tetragonal Sb1 Sn2 in I4/mmm, No. 139 by r²SCAN+rVV10 -> volume 27.1 Å³/atom